FeNi<sub>5</sub>B<sub>4</sub> (C2/m) by DFT-PBEsol (remark: doubtful: the cell and its end members may not have kept one structure) -> energy of mixing from Fe3B2 and Ni3B2 in the Immm structure 53.73 meV/atom